First-principles data

## ScCuF4 in R-3m
DFT (PBE) results
theoretical band gap: 0.7 eV